Calculated properties

GGA-PBEsol predicts that BeCd3ZnTe5 (R3m) (remark: doubtful) has a mean electronic dielectric constant ε∞ of 8.732, an average κL at 300 K of 3.742 W m⁻¹ K⁻¹, an in-plane (⊥ c) lattice thermal conductivity at 300 K of 4.032 W m⁻¹ K⁻¹, a c-axis κ_lat at 300 K of 3.163 W m⁻¹ K⁻¹, a direction-averaged lattice contribution to the thermal conductivity at 300 K with every element isotopically pure of 3.813 W m⁻¹ K⁻¹ and a mean long-wavelength refractive index of 2.955.